Calculated properties

| Crystal | Space group | System | Theory | Electronic DOS in a window of about ±0.4 eV centered on the Fermi energy [states/eV per atom] |
|---|---|---|---|---|
| W3Ge2Si4 | C2/m | Ga substituting for Si (next to 1 Ge, 4 Si and 5 W), 25% Ga | PBEsol | 0.268 |